Simulation summary

According to r2SCAN+rVV10, AlAsO4 (aluminum orthoarsenate) (Cmmm) has a total magnetic moment per atom of 0.00 μB per atom.

At the DFT-r2SCAN level, LaDyNi4 (F-43m) shows an average volume per atom of 15.5 A^3/atom.